Simulation summary

Cd2I3Cl3 in C2, +1% biaxial strain in the (001) plane by PBEsol => E(ε) − E(0) 0.172 meV per atom, mean in-plane stress σ∥ (positive = tensile) 0.065 GPa
rutile magnesium fluoride, +4.5% shear strain between [001] and [110] by PET-MAD-S 1.6 (machine-learned potential) => E(ε) − E(0) 4.040 meV per atom, shear component of the stress tensor 2.635 GPa
tetragonal PTO in P4mm, -2.4% uniaxial strain along [100] by SevenNet-0 (machine-learned potential) => E(ε) − E(0) 2.686 meV per atom, σ_uniaxial (tensile > 0) -2.445 GPa
HgTe in P42/mnm, +1.5% biaxial strain in the (001) plane, other dimensions held by r2SCAN => E(ε) − E(0) 3.818 meV per atom, mean in-plane stress σ∥ (positive = tensile) 1.049 GPa
CuPtF6 in R-3, -2% uniaxial strain along [0001] by SevenNet-0 (machine-learned potential) => E(ε) − E(0) 0.550 meV per atom, σ_uniaxial (tensile > 0) -0.664 GPa
Ta2Nb2AsN3 in Pmm2, +1.6% biaxial strain in the (001) plane by PBEsol => E(ε) − E(0) 10.82 meV per atom, mean in-plane stress σ∥ (positive = tensile) 8.739 GPa
half-Heusler HfPtGe in F-43m, +3.6% uniaxial strain along [001], other dimensions held by optB88-vdW => E(ε) − E(0) 15.40 meV per atom, σ_uniaxial (tensile > 0) 6.723 GPa
pyrite-type SnO2 in Pa-3, +2.25% shear strain between [110] and [001] by LDA => E(ε) − E(0) 2.037 meV per atom, shear component of the stress tensor 2.636 GPa